First-principles data

Formula	Space group	Case	Method	Result
LaLuO2Te	P4/nmm, No. 129	temperature: 300	r2SCAN+rVV10	lattice thermal conductivity along the most conductive direction at 300 K (BTE, r2SCAN) 6.12 W/mK; minimum over directions of the lattice thermal conductivity (LTC) at 300 K using r²SCAN with a dispersion correction 1.56 W/mK; lattice thermal conductivity anisotropy κ_max/κ_min at 300 K (dispersion-corrected r2SCAN) 3.9; average lattice thermal conductivity κL at 300 K without isotope scattering (Boltzmann transport equation, r2SCAN) 4.63 W/mK; mean relative phonon linewidth at 300 K (dispersion-corrected r2SCAN) 2.0 %; Wigner coherence term as a fraction of the total lattice thermal conductivity at 300 K (r2SCAN, Boltzmann transport) 4 %
Rb2Al2O(BO3)2	P-31c, No. 163	temperature: 300	DFT-r2SCAN	lattice thermal conductivity along the most conductive direction at 300 K (BTE, r2SCAN) 1.52 W/mK; average lattice thermal conductivity κL at 300 K without isotope scattering (Boltzmann transport equation, r2SCAN) 1.27 W/mK; 4ph scattering rate Γ_4ph normalised by the total rate for heat-carrying modes at 300 K (BTE with r2SCAN force constants) 27 %; Λ50 at 300 K (phonon BTE, r2SCAN) 1.6 nm
Cu2BeSiS4	I-42m	-	DFT-r2SCAN	lattice thermal conductivity along the most conductive direction at 300 K (BTE, r2SCAN) 10.48 W/mK; Λ50 at 300 K (phonon BTE, r2SCAN) 125.9 nm; average lattice thermal conductivity κL at 300 K without isotope scattering (Boltzmann transport equation, r2SCAN) 10.15 W/mK; 4ph scattering rate Γ_4ph normalised by the total rate for heat-carrying modes at 300 K (BTE with r2SCAN force constants) 11 %
CaAl2Si2-type BaMg2As2	-	temperature: 300, grain: 50	DFT-r2SCAN	lattice thermal conductivity along the most conductive direction at 300 K (BTE, r2SCAN) 6.68 W/mK; average lattice thermal conductivity κL at 300 K without isotope scattering (Boltzmann transport equation, r2SCAN) 6.24 W/mK; 4ph scattering rate Γ_4ph normalised by the total rate for heat-carrying modes at 300 K (BTE with r2SCAN force constants) 7 %; Λ50 at 300 K (phonon BTE, r2SCAN) 38.5 nm; fraction of bulk lattice thermal conductivity retained at a grain size of 50 nm at 300 K (r2SCAN) 52 %
rubidium platinum phosphide (Rb2PtP2)	Cmcm, No. 63	temperature: 300	DFT-r2SCAN	lattice thermal conductivity along the most conductive direction at 300 K (BTE, r2SCAN) 0.91 W/mK; 300 K lattice thermal conductivity (LTC) in the lowest-κ direction from r2SCAN Boltzmann transport calculations 0.49 W/mK; κL,max/κL,min at 300 K (r2SCAN, BTE) 1.86; average lattice thermal conductivity κL at 300 K without isotope scattering (Boltzmann transport equation, r2SCAN) 0.66 W/mK; average phonon linewidth-to-frequency ratio at 300 K from the Boltzmann transport equation with r2SCAN 5.6 %; Wigner coherence term as a fraction of the total lattice thermal conductivity at 300 K (r2SCAN, Boltzmann transport) 15 %
TiAs2O7	C2/c, No. 15	-	DFT-r2SCAN	lattice thermal conductivity along the most conductive direction at 300 K (BTE, r2SCAN) 8.16 W/mK; Λ50 at 300 K (phonon BTE, r2SCAN) 40.2 nm; average lattice thermal conductivity κL at 300 K without isotope scattering (Boltzmann transport equation, r2SCAN) 6.60 W/mK; 4ph scattering rate Γ_4ph normalised by the total rate for heat-carrying modes at 300 K (BTE with r2SCAN force constants) 11 %
strontium uranium oxide (Sr3UO6)	P2_1/c, No. 14	temperature: 300	DFT-r2SCAN	lattice thermal conductivity along the most conductive direction at 300 K (BTE, r2SCAN) 1.50 W/mK; 300 K lattice thermal conductivity (LTC) in the lowest-κ direction from r2SCAN Boltzmann transport calculations 1.48 W/mK; κL,max/κL,min at 300 K (r2SCAN, BTE) 1.01; average lattice thermal conductivity κL at 300 K without isotope scattering (Boltzmann transport equation, r2SCAN) 1.49 W/mK; mean relative phonon linewidth at 300 K (r2SCAN) 6.3 %; off-diagonal share of κ_lat at 300 K with the r2SCAN meta-GGA 32 %
LiMgAlH6	P321	temperature: 300	DFT-r2SCAN	lattice thermal conductivity along the most conductive direction at 300 K (BTE, r2SCAN) 11.61 W/mK; average lattice thermal conductivity κL at 300 K without isotope scattering (Boltzmann transport equation, r2SCAN) 10.96 W/mK; 4ph scattering rate Γ_4ph normalised by the total rate for heat-carrying modes at 300 K (BTE with r2SCAN force constants) 5 %; Λ50 at 300 K (phonon BTE, r2SCAN) 54.8 nm; κ_lat along the a axis at 300 K from the phonon Boltzmann equation in r2SCAN 10.07 W/mK; component of the lattice thermal conductivity tensor along b at 300 K (DFT-r2SCAN, BTE) 10.07 W/mK
irarsite (IrAsS)	P2_13, No. 198	temperature: 300	DFT-r2SCAN	lattice thermal conductivity along the most conductive direction at 300 K (BTE, r2SCAN) 35.60 W/mK; 300 K lattice thermal conductivity (LTC) in the lowest-κ direction from r2SCAN Boltzmann transport calculations 35.60 W/mK; κL,max/κL,min at 300 K (r2SCAN, BTE) 1.00; average lattice thermal conductivity κL at 300 K without isotope scattering (Boltzmann transport equation, r2SCAN) 35.95 W/mK; average phonon linewidth-to-frequency ratio at 300 K from the Boltzmann transport equation with r2SCAN 0.2 %; Wigner coherence term as a fraction of the total lattice thermal conductivity at 300 K (r2SCAN, Boltzmann transport) 0.0 %
delafossite CuRhO2	-	temperature: 300	DFT-r2SCAN	lattice thermal conductivity along the most conductive direction at 300 K (BTE, r2SCAN) 77.77 W/mK; average lattice thermal conductivity κL at 300 K without isotope scattering (Boltzmann transport equation, r2SCAN) 79.56 W/mK; 4ph scattering rate Γ_4ph normalised by the total rate for heat-carrying modes at 300 K (BTE with r2SCAN force constants) 20 %; Λ50 at 300 K (phonon BTE, r2SCAN) 99.5 nm
LaYO2I2	P4mm, No. 99	temperature: 300	r2SCAN+rVV10	lattice thermal conductivity along the most conductive direction at 300 K (BTE, r2SCAN) 6.26 W/mK; 300 K lattice thermal conductivity (LTC) in the lowest-κ direction from r2SCAN Boltzmann transport calculations 0.58 W/mK; κL,max/κL,min at 300 K (r2SCAN, BTE) 10.86; average lattice thermal conductivity κL at 300 K without isotope scattering (Boltzmann transport equation, r2SCAN) 4.37 W/mK; average phonon linewidth-to-frequency ratio at 300 K from the Boltzmann transport equation with r2SCAN 1.8 %; Λ50 at 300 K (phonon BTE, r2SCAN) 14.2 nm
niobium iron arsenide (NbFeAs)	F-43m, No. 216	temperature: 300	DFT-r2SCAN	lattice thermal conductivity along the most conductive direction at 300 K (BTE, r2SCAN) 41.97 W/mK; 300 K lattice thermal conductivity (LTC) in the lowest-κ direction from r2SCAN Boltzmann transport calculations 41.97 W/mK; κL,max/κL,min at 300 K (r2SCAN, BTE) 1.00; average lattice thermal conductivity κL at 300 K without isotope scattering (Boltzmann transport equation, r2SCAN) 42.16 W/mK; average phonon linewidth-to-frequency ratio at 300 K from the Boltzmann transport equation with r2SCAN 0.4 %; Wigner coherence term as a fraction of the total lattice thermal conductivity at 300 K (r2SCAN, Boltzmann transport) 0.0 %
PbTmBiS4	Pnma	temperature: 300	r2SCAN+rVV10	lattice thermal conductivity along the most conductive direction at 300 K (BTE, r2SCAN) 1.54 W/mK; average lattice thermal conductivity κL at 300 K without isotope scattering (Boltzmann transport equation, r2SCAN) 1.01 W/mK; 4ph scattering rate Γ_4ph normalised by the total rate for heat-carrying modes at 300 K (BTE with r2SCAN force constants) 15 %; Λ50 at 300 K (phonon BTE, r2SCAN) 14.0 nm
cesium sodium titanium oxide (Cs3NaTiO4)	Pnma, No. 62	temperature: 300	DFT-r2SCAN	lattice thermal conductivity along the most conductive direction at 300 K (BTE, r2SCAN) 0.58 W/mK; average lattice thermal conductivity κL at 300 K without isotope scattering (Boltzmann transport equation, r2SCAN) 0.54 W/mK; 4ph scattering rate Γ_4ph normalised by the total rate for heat-carrying modes at 300 K (BTE with r2SCAN force constants) 16 %; Λ50 at 300 K (phonon BTE, r2SCAN) 1.3 nm; κ_lat along the a axis at 300 K from the phonon Boltzmann equation in r2SCAN 0.54 W/mK; component of the lattice thermal conductivity tensor along b at 300 K (DFT-r2SCAN, BTE) 0.48 W/mK
FrB3O5	P2_12_12_1, No. 19	temperature: 300	DFT-r2SCAN	lattice thermal conductivity along the most conductive direction at 300 K (BTE, r2SCAN) 1.77 W/mK; average lattice thermal conductivity κL at 300 K without isotope scattering (Boltzmann transport equation, r2SCAN) 1.26 W/mK; 4ph scattering rate Γ_4ph normalised by the total rate for heat-carrying modes at 300 K (BTE with r2SCAN force constants) 18 %; Λ50 at 300 K (phonon BTE, r2SCAN) 2.4 nm
calcium tin oxide (Ca2Sn3O8)	C2/m, No. 12	-	DFT-r2SCAN	lattice thermal conductivity along the most conductive direction at 300 K (BTE, r2SCAN) 12.78 W/mK; Λ50 at 300 K (phonon BTE, r2SCAN) 67.9 nm; average lattice thermal conductivity κL at 300 K without isotope scattering (Boltzmann transport equation, r2SCAN) 10.66 W/mK; 4ph scattering rate Γ_4ph normalised by the total rate for heat-carrying modes at 300 K (BTE with r2SCAN force constants) 3 %
sodium indium neptunium oxide (Na2InNpO6)	P2_1/c, No. 14	temperature: 300	DFT-r2SCAN	lattice thermal conductivity along the most conductive direction at 300 K (BTE, r2SCAN) 3.36 W/mK; average lattice thermal conductivity κL at 300 K without isotope scattering (Boltzmann transport equation, r2SCAN) 3.25 W/mK; 4ph scattering rate Γ_4ph normalised by the total rate for heat-carrying modes at 300 K (BTE with r2SCAN force constants) 13 %; Λ50 at 300 K (phonon BTE, r2SCAN) 11.1 nm
lithium beryllium phosphide (LiBeP)	P4/nmm, No. 129	temperature: 300	DFT-r2SCAN	lattice thermal conductivity along the most conductive direction at 300 K (BTE, r2SCAN) 11.06 W/mK; lattice thermal conductivity along the least conductive direction at 300 K (r2SCAN) 5.17 W/mK; κL,max/κL,min (r2SCAN, 300 K) 2.1; average lattice thermal conductivity κL at 300 K without isotope scattering (Boltzmann transport equation, r2SCAN) 9.23 W/mK; average phonon linewidth-to-frequency ratio at 300 K from the Boltzmann transport equation with r2SCAN 2.0 %; Λ50 at 300 K (phonon BTE, r2SCAN) 13.4 nm
scandium tantalum oxide (ScTaO4)	I-4m2, No. 119	temperature: 300	DFT-r2SCAN	lattice thermal conductivity along the most conductive direction at 300 K (BTE, r2SCAN) 16.41 W/mK; 300 K lattice thermal conductivity (LTC) in the lowest-κ direction from r2SCAN Boltzmann transport calculations 4.72 W/mK; κL,max/κL,min at 300 K (r2SCAN, BTE) 3.48; average lattice thermal conductivity κL at 300 K without isotope scattering (Boltzmann transport equation, r2SCAN) 12.52 W/mK; average phonon linewidth-to-frequency ratio at 300 K from the Boltzmann transport equation with r2SCAN 1.9 %; Wigner coherence term as a fraction of the total lattice thermal conductivity at 300 K (r2SCAN, Boltzmann transport) 2 %
KTa(BO3)2	R-3	temperature: 300	DFT-r2SCAN	lattice thermal conductivity along the most conductive direction at 300 K (BTE, r2SCAN) 4.28 W/mK; lattice thermal conductivity along the least conductive direction at 300 K (r2SCAN) 1.02 W/mK; κL,max/κL,min (r2SCAN, 300 K) 4.2; average lattice thermal conductivity κL at 300 K without isotope scattering (Boltzmann transport equation, r2SCAN) 3.23 W/mK; mean relative phonon linewidth at 300 K (r2SCAN) 3.2 %; Wigner coherence term as a fraction of the total lattice thermal conductivity at 300 K (r2SCAN, Boltzmann transport) 8 %
barium gallium selenide (BaGa2Se4)	Cccm, No. 66	temperature: 300	DFT-r2SCAN	lattice thermal conductivity along the most conductive direction at 300 K (BTE, r2SCAN) 4.05 W/mK; average lattice thermal conductivity κL at 300 K without isotope scattering (Boltzmann transport equation, r2SCAN) 2.36 W/mK; 4ph scattering rate Γ_4ph normalised by the total rate for heat-carrying modes at 300 K (BTE with r2SCAN force constants) 8 %; Λ50 at 300 K (phonon BTE, r2SCAN) 24.0 nm
NbBO4	I41/amd	temperature: 300, grain: 20	DFT-r2SCAN	lattice thermal conductivity along the most conductive direction at 300 K (BTE, r2SCAN) 45.97 W/mK; 300 K lattice thermal conductivity (LTC) in the lowest-κ direction from r2SCAN Boltzmann transport calculations 34.55 W/mK; κL,max/κL,min at 300 K (r2SCAN, BTE) 1.33; average lattice thermal conductivity κL at 300 K without isotope scattering (Boltzmann transport equation, r2SCAN) 38.53 W/mK; average phonon linewidth-to-frequency ratio at 300 K from the Boltzmann transport equation with r2SCAN 0.7 %; Wigner coherence term as a fraction of the total lattice thermal conductivity at 300 K (r2SCAN, Boltzmann transport) 1 %
RbI2Br	Pnma, No. 62	temperature: 300	r2SCAN+rVV10	lattice thermal conductivity along the most conductive direction at 300 K (BTE, r2SCAN) 0.38 W/mK; average lattice thermal conductivity κL at 300 K without isotope scattering (Boltzmann transport equation, r2SCAN) 0.33 W/mK; mean relative phonon linewidth at 300 K (dispersion-corrected r2SCAN) 6.3 %; wave-like tunneling fraction of the lattice thermal conductivity at 300 K from r2SCAN with van der Waals corrections 31 %; 4ph scattering rate Γ_4ph normalised by the total rate for heat-carrying modes at 300 K (BTE with r2SCAN force constants) 13 %; Λ50 at 300 K (phonon BTE, r2SCAN) 6.0 nm
gold indium sulfide (AuInS2)	R-3m, No. 166	temperature: 300	DFT-r2SCAN	lattice thermal conductivity along the most conductive direction at 300 K (BTE, r2SCAN) 16.38 W/mK; lattice thermal conductivity along the least conductive direction at 300 K (r2SCAN) 7.02 W/mK; κL,max/κL,min (r2SCAN, 300 K) 2.3; average lattice thermal conductivity κL at 300 K without isotope scattering (Boltzmann transport equation, r2SCAN) 10.18 W/mK; average phonon linewidth-to-frequency ratio at 300 K from the Boltzmann transport equation with r2SCAN 1.6 %; Wigner coherence term as a fraction of the total lattice thermal conductivity at 300 K (r2SCAN, Boltzmann transport) 1 %